Calculations on NiTi₃ (space group #63) with SevenNet-l3i5 (machine-learned potential) (remark: doubtful: it relaxed to a cell whose proportions differ from the given one's by over 8%) yield a V/N of 16 Å3/atom. Calculations on Zr₃Hf₂C₂N₃(001) surface (space group #139) (11.4 Å film) with HSEsol yield a computed band gap of 0.0 eV.